monoclinic SbBr (P2_1/m) / HSE / calculated bandgap 1.4 eV
orthorhombic ScAl3O6 (Pna2_1) / r²SCAN / calculated bandgap 5.6 eV
hexagonal NaSrSb (P-62m) / G0W0 with spin-orbit coupling / calculated bandgap 1.9 eV
tetragonal MnO (I-4m2) / HSE / calculated bandgap 1.8 eV; vs measured: MnO (Fm-3m): band gap 3.7 eV
trigonal Bi2FeO6 (P-3) / r2SCAN+U / calculated bandgap 0.2 eV
orthorhombic CrTiF7 (C222_1) / r2SCAN+U+rVV10 / calculated bandgap 3.3 eV
rhombohedral Dy2O3 (R-3c) / r²SCAN (remark: 4f levels left out) / calculated bandgap 4.8 eV; vs measured: Dy2O3 (Ia-3): band gap 4.9 eV
orthorhombic Bi2RuO5 (Pnma) / r2SCAN+rVV10 / calculated bandgap 0.3 eV
cubic Ti7Mn4Co4Ga (P-43m) / r²SCAN / calculated bandgap 0.0 eV
Ti2V5Al (P4/mmm) / GGA-PBEsol / calculated bandgap 0.0 eV
monoclinic Ge3MoN4 (C2) / r²SCAN / calculated bandgap 0.0 eV
tetragonal Al2WO6 (P4_2/mnm) / r²SCAN / calculated bandgap 2.0 eV
orthorhombic LiCu3Mn5O12 (I2_12_12_1) / r2SCAN+U / calculated bandgap 0.3 eV
orthorhombic V2ZnSn2 (Pcc2) / r²SCAN / calculated bandgap 0.0 eV
Co2Pd2Te (Fdd2) / GGA-PBEsol / calculated bandgap 0.0 eV
orthorhombic Mn2TiTe4 (Cmmm) / r²SCAN / calculated bandgap 0.0 eV
Zn2Ga2Al2As4SeS (P3m1) / HSE / calculated bandgap 2.0 eV
cubic SiN2 (Pa-3) / r²SCAN / calculated bandgap 5.8 eV
monoclinic CaZrSe3 (P2/m) / r²SCAN / calculated bandgap 1.0 eV
V2MoO6 (P42/mnm) / r2SCANh / calculated bandgap 1.1 eV
monoclinic AlSi3N5 (Pm), treated as non-magnetic / r²SCAN / calculated bandgap 1.4 eV
triclinic Bi2VO4 (P1) / r2SCAN+U+rVV10 / calculated bandgap 0.0 eV
tetragonal Li2B4O7 (I4_1cd), start: r²SCAN / GW (G0W0@r2SCAN) / calculated bandgap 9.4 eV; vs measured: optical gap 7.3 eV (absorption edge)
wurtzite-derived Mg2SbN3 / HSE / calculated bandgap 2.7 eV